compound & system & functional & remark & result \\
\hline
CH2 on Me-amd-precovered Ru(0001) (3.1 Me-amd/nm²) & 1.59 nm² cell, Me-amd: N,N'-dimethylacetamidinate & RPBE//rev-vdW-DF2 & the same calculation in rev-vdW-DF2 missed its lab check on clean surfaces & formation energy w.r.t. CH4(g) + H2(g) 1.26 eV \\
atomic H adsorbed on Ni-terminated δ-Ni2Si(100) (axes b < a < c) precovered with 5.7 SiCl per nm² & 1.05 nm² cell & r2SCAN+rVV10//rev-vdW-DF2 & the same calculation in rev-vdW-DF2 missed its lab check on clean surfaces & formation energy with H2(g) as the reference state -0.32 eV; E_ads − E_ads(clean surface), positive if weaker 0.02 eV \\
H interstitial near SiO2/Si(001) with 1.5% biaxial tension & 1.2 Å into the amorphous SiO2 from interface 1, bonded to 1 Si at charge +1, bonded to 1 H at charge -1, Fermi level at the VBM of Si, against H2 molecules & HISS & one site in one model; its rebonding leaves an atom further out short of a bond; the defect moves or rebonds away from this site; not converged with the cell's size; its depth differs with its charge; not checked against measurements & defect formation energy E_f for q = -1 2.29 eV \\
HfCp2 adsorbed on Hf/N-terminated HfN(100) & - & optB88-vdW//rev-vdW-DF2 & the same calculation in rev-vdW-DF2 missed its lab check & E_f [reference phases: Hf(s), CH4(g), H2(g)] 8.76 eV \\